Computed values

## orthorhombic Sc2BiTe (Pbcm)
r2SCAN+rVV10 results
Sc 3d orbital occupancy per atom: 1.9
band center ε_3d − E_F of occupied Sc states: -2.42 eV
Bi 6s orbital occupancy per atom: 1.7
band center ε_6s − E_F of occupied Bi states: -11.28 eV
Bi 6p orbital occupancy per atom: 4.0
band center ε_6p − E_F of occupied Bi states: -2.72 eV

## orthorhombic CaAg2F4 (Cmmm)
DFT-r2SCAN results
ratio of bulk to shear moduli (K/G): 3.65
longitudinal speed of sound: 3.47 km s⁻¹
v_t: 1.55 km s⁻¹
mean sound velocity v_m: 1.75 km s⁻¹
θ_D: 202 K
minimum phonon thermal conductivity: 0.55 W/mK